First-principles data

AgO4I (I-42m), (100) surface plane, 10.4 Å thick film / PBEsol / mean nearest-neighbour distance 1.887 Å / height difference between the highest and lowest nuclei in the film 9.828 Å / min. internuclear distance 1.802 Å
HfMg (P-6m2), (11-20) surface plane, 9.1 Å thick film / PBE / mean nearest-neighbour distance 2.950 Å / height difference between the highest and lowest nuclei in the film 7.807 Å / min. internuclear distance 2.838 Å
HfTiN (Cmmm), (010) surface plane, 7.5 Å thick film / PBEsol / mean nearest-neighbour distance 2.106 Å / height difference between the highest and lowest nuclei in the film 6.497 Å / min. internuclear distance 2.072 Å
ordered W0.5Mo0.5O3 (Pm), 2D form, 2 layers thick / rev-vdW-DF2 / mean nearest-neighbour distance 1.787 Å / thickness between the outermost atoms 13.56 Å / mean interlayer spacing ⟨d⟩ 7.212 Å
TiNbAlC (P63mc), (11-20) surface, 7.7 Å film / PBE / mean nearest-neighbour distance 2.256 Å / height difference between the highest and lowest nuclei in the film 6.107 Å / min. internuclear distance 2.039 Å
tetragonal WO3 (P4/ncc), (100) surface, 13.1 Å film / r2SCAN / mean nearest-neighbour distance 1.787 Å / height difference between the highest and lowest nuclei in the film 13.12 Å / min. internuclear distance 1.696 Å
MoReS2Te2 (Imm2), (110) surface, 15.3 Å film / PBE / mean nearest-neighbour distance 2.486 Å / height difference between the highest and lowest nuclei in the film 14.57 Å / min. internuclear distance 2.293 Å
MgSnO2 (P21/m), (010) surface plane, 3.6 Å thick film / PBEsol / mean nearest-neighbour distance 2.003 Å / height difference between the highest and lowest nuclei in the film 1.825 Å / min. internuclear distance 1.961 Å
rock-salt TiN (Fm-3m), (110) surface, 10.4 Å film / PBEsol / mean nearest-neighbour distance 2.043 Å / height difference between the highest and lowest nuclei in the film 8.858 Å / min. internuclear distance 1.975 Å
α-GaN, (10-10) surface plane, 11.2 Å thick film / PBE / mean nearest-neighbour distance 1.911 Å / height difference between the highest and lowest nuclei in the film 9.256 Å / min. internuclear distance 1.827 Å
TiNbO4 (Cmmm), (100) surface plane, 13.4 Å thick film / PBE / mean nearest-neighbour distance 1.920 Å / height difference between the highest and lowest nuclei in the film 12.92 Å / min. internuclear distance 1.824 Å
LaSi (Cmcm), (100) surface plane, 9.2 Å thick film / PBE / mean nearest-neighbour distance 2.757 Å / height difference between the highest and lowest nuclei in the film 6.899 Å / min. internuclear distance 2.388 Å
BaMoS4 (I41/a), (001) surface plane, 16.2 Å thick film / r2SCAN / mean nearest-neighbour distance 2.355 Å / height difference between the highest and lowest nuclei in the film 14.82 Å / min. internuclear distance 2.179 Å
Pt (Fm-3m), (110) surface plane, 4.2 Å thick film / PBEsol / mean nearest-neighbour distance 2.633 Å / height difference between the highest and lowest nuclei in the film 2.587 Å / min. internuclear distance 2.587 Å
Pb2SSe (Pmn21), (100) surface, 4.3 Å film / PBEsol / mean nearest-neighbour distance 2.753 Å / height difference between the highest and lowest nuclei in the film 2.157 Å / min. internuclear distance 2.704 Å
ordered Sn0.5Ge0.5Te (Cm), (010) surface plane, 4.3 Å thick film / PBEsol / mean nearest-neighbour distance 2.803 Å / height difference between the highest and lowest nuclei in the film 2.258 Å / min. internuclear distance 2.756 Å